Calculated properties

Calculations on NbPd5Al4 (P4/mmm) with r²SCAN yield a bulk elastic modulus of 179 GPa. With r²SCAN, we obtain for Ge7Ti10 (P-31m, No. 162) a bulk elastic modulus of 139 GPa. Calculations on cubic antiperovskite Ca3NSn with r²SCAN yield a bulk elastic modulus of 58 GPa. With r²SCAN, we obtain for Ir3Zr5 (P63/mcm, No. 193) a bulk elastic modulus of 168 GPa. With r²SCAN, we obtain for CN2O2Yb2 (P-3m1, No. 164) a bulk elastic modulus of 135 GPa. With r²SCAN, we obtain for Ag6La5Sr (Cmmm, No. 65) a bulk elastic modulus of 51 GPa. Calculations on Ir2AuIn4 (R-3m) with r²SCAN yield a bulk elastic modulus of 101 GPa. Calculations on P2TeS6 (R3) with r2SCAN+rVV10 yield a bulk elastic modulus of 22 GPa. With r²SCAN, we obtain for Hf2Nb2Ru (I4/mmm, No. 139) a bulk elastic modulus of 163 GPa. Calculations on CuF6Fe (Fm-3m, No. 225) with r2SCAN+U yield a bulk elastic modulus of 116 GPa. With r2SCAN+rVV10, we obtain for Ba8P5Se (I-4) a bulk elastic modulus of 37 GPa. Calculations on CuPd2Pt3 (P-3m1, No. 164) with r²SCAN yield a bulk elastic modulus of 216 GPa. Calculations on CoRhS4 (P21/c, No. 14) with r²SCAN yield a bulk elastic modulus of 125 GPa. Measurements on Cs2S (Pnma) find a bulk modulus of 6.7 GPa. Calculations on dicesium sulfide (P63/mmc, No. 194) with r2SCAN+rVV10 yield a bulk elastic modulus of 21 GPa. Calculations on Au2La3Rh7 (R-3m, No. 166) with r²SCAN yield a bulk elastic modulus of 152 GPa. Calculations on C13H8ClCuN5O (P21/m, No. 11) with r2SCAN+rVV10 yield a bulk elastic modulus of 18 GPa. Calculations on N2O3Ti3 (Cm, No. 8) with r²SCAN yield a bulk elastic modulus of 197 GPa. Calculations on Ag2Ba2Zn (C2/m, No. 12) with r²SCAN yield a bulk elastic modulus of 27 GPa. Calculations on GaRu2Y2 (Immm, No. 71) with r²SCAN yield a bulk elastic modulus of 116 GPa. Calculations on LaMnIrSi2 (I-4m2) with r²SCAN yield a bulk elastic modulus of 129 GPa. Calculations on As2CaPd5Sr (P4/mmm, No. 123) with r²SCAN yield a bulk elastic modulus of 55 GPa. With r²SCAN, we obtain for Ga5HfPt (P4/mmm, No. 123) a bulk elastic modulus of 116 GPa. Calculations on Bi2F4S (P42/mnm, No. 136) with r²SCAN yield a bulk elastic modulus of 108 GPa. Calculations on BBa2PPd6 (R-3m, No. 166) with r²SCAN yield a bulk elastic modulus of 103 GPa.